Calculated properties

Compound, Symmetry, Theory, Result, experimental value
KV₂O₄(IO₃)₃, Ima2, DFT (r2SCAN), E_form -1.26 eV/atom, -
caesium manganese bromide, P6₃/mmc, HSEsol, elastic stiffness coefficient c33 40.6 GPa; elastic stiffness coefficient c44 1.8 GPa; elastic stiffness coefficient c66 9.0 GPa, "C33 = 39.3 GPa (single crystal, 298 K, ultrasonic phase comparison), C44 = 2.9 GPa (single crystal, 298 K, ultrasonic phase comparison)"